Formula & Space group & Method & Average distance from Ru to its 16 nearest neighbors [Å] \\
\hline
orthorhombic cobalt ruthenium tungsten silicide Co4RuWSi4 & Cmmm & r2SCAN & 2.883 \\